| crystal | symmetry | functional | remark | calculated band gap Eg [eV] |
|---|---|---|---|---|
| GdMnRuGa2 | I-4m2 | PBEsol+DMFT | 4f levels left out | 0.00 |